Nb2Cr3 (space group I4/mmm)
functional: PBEsol
volume: 13.7 Å³/atom